{"formula": "Pd4ZrHf2As4", "sg": "Pm", "xc": "r2SCAN meta-GGA", "mean atomic volume [Å3/atom]": 18}
{"formula": "NiFe2B2", "sg": "P4/mbm", "xc": "r2SCAN meta-GGA", "mean atomic volume [Å3/atom]": 9}
{"formula": "Ti13Zr3", "sg": "Amm2", "xc": "r2SCAN meta-GGA", "mean atomic volume [Å3/atom]": 18}
{"formula": "NaCa2MoF8", "sg": "Cmmm", "xc": "r2SCAN+U", "mean atomic volume [Å3/atom]": 15}
{"formula": "Zn5CaBa4", "sg": "P4/mmm", "xc": "r2SCAN meta-GGA", "mean atomic volume [Å3/atom]": 32}
{"formula": "Fe2PoCl8", "sg": "C2/m", "xc": "r2SCAN+U+rVV10", "mean atomic volume [Å3/atom]": 27}
{"formula": "Zn2Rh3Sb", "sg": "P-3m1", "xc": "r2SCAN meta-GGA", "mean atomic volume [Å3/atom]": 15}
{"formula": "Ti10BaS16", "sg": "P-1", "xc": "r2SCAN meta-GGA", "mean atomic volume [Å3/atom]": 19}
{"formula": "PtIrNbTa", "sg": "Pmmm", "xc": "r2SCAN meta-GGA", "mean atomic volume [Å3/atom]": 16}
{"formula": "Ti3Hf2As2", "sg": "C2/m", "xc": "r2SCAN meta-GGA", "mean atomic volume [Å3/atom]": 18}
{"formula": "GaPSe4", "sg": "C2/c", "xc": "r2SCAN+rVV10", "mean atomic volume [Å3/atom]": 28}
{"formula": "UFe2Tl2Se4", "sg": "C2/m", "xc": "r2SCAN meta-GGA", "mean atomic volume [Å3/atom]": 26}
{"formula": "Sn7Au2Ba3", "sg": "Cmmm", "xc": "r2SCAN meta-GGA", "mean atomic volume [Å3/atom]": 30}
{"formula": "Cr5C2", "sg": "C2/c", "xc": "r2SCAN meta-GGA", "mean atomic volume [Å3/atom]": 10}
{"formula": "GaPoBr", "sg": "Pnnm", "xc": "r2SCAN+rVV10", "mean atomic volume [Å3/atom]": 32}
{"formula": "AuZr4S8", "sg": "F-43m", "xc": "r2SCAN meta-GGA", "mean atomic volume [Å3/atom]": 23}